First-principles data

When the N-doped Σ3 (111)[1$\bar{1}$0] coherent twin grain boundary of fcc Cu (interstitial solute, 3.01×10¹⁴ atoms/cm²) is calculated with r²SCAN + Landauer transport (remark: this method missed its lab check on pure metals' clean boundaries; may not be converged), the specific resistance added to the clean boundary's is 0.506 fΩ m², the specific resistance is 0.531 fΩ m², the mean electron reflection probability is 37.2 % and the Landauer conductance per area is 0.7006 ×10¹⁵ S/m².

When Mn at the (11$\bar{2}$3)[1$\bar{1}$00] symmetric tilt grain boundary in hcp Ru (solute in place of Ru, solute density per area 1.21 nm⁻²) is calculated with LDA + Landauer transport (remark: the same calculation in r2SCAN missed its lab check on pure metals' clean boundaries; what a magnetic solute adds depends strongly on the functional; may not be converged), the specific resistance added to the clean boundary's is -0.001 fΩ m², the specific resistance is 0.644 fΩ m², the mean electron reflection probability is 52.8 % and the Landauer conductance per area is 0.8203 ×10¹⁵ S/m².

When P at the Σ5 symmetric tilt GB in bcc Mo with boundary plane (310) and tilt axis [001] (interstitial solute, 3.19×10¹⁴ atoms/cm²) is calculated with PBEsol + Landauer transport (remark: the same calculation in r2SCAN missed its lab check on pure metals' clean boundaries; the solute changed the boundary's structure; may not be converged), the specific resistance added to the clean boundary's is 0.136 fΩ m², the specific resistance is 0.774 fΩ m², the mean electron reflection probability is 49.5 % and the Landauer conductance per area is 0.6400 ×10¹⁵ S/m².